Computed values

formula & space group & system & method & remark & atomic volume [Å³/atom] \\
\hline
GaAlBP3 & P3m1 & (0001) plane strained biaxially by -0.75% & r2SCAN & - & 17.2 \\
La3MoO6 & R-3 & - & CHGNet 0.3.0 (machine-learned potential) & not the ground state; doubtful: it relaxed to a cell whose proportions differ from the given one's by over 8% & 16.2 \\
ordered Ba0.5Ca1.5La & P4/mmm & - & r2SCAN & - & 44.5 \\
BaTiAsPS8 & P3 & - & PET-OMAD-S+D3(BJ) (machine-learned potential) & - & 20.2 \\
MnFeAl3 & Cmcm & - & r2SCAN & doubtful & 13.4 \\
Zr2RuIn & P4/mmm & - & TM & - & 19.6 \\
FeRu3Ga12 & Amm2 & (001) plane strained biaxially by +1.2% & HSE06 & - & 17.3 \\
Hf4AlP & I422 & - & SevenNet-0 (machine-learned potential) & - & 18.8 \\
MgCd3S4 & P-43m & - & PET-OMAD-S (machine-learned potential) & - & 24.2 \\
SrNiCuSi & R3m & - & rVV10 & - & 19.4 \\
Bi3AlSe6 & R3m & - & GFN1-xTB (tight binding) & - & 24.5 \\
Ti3Cu2 & I4/mmm & under an applied pressure of 4 GPa & r2SCAN & - & 14.3 \\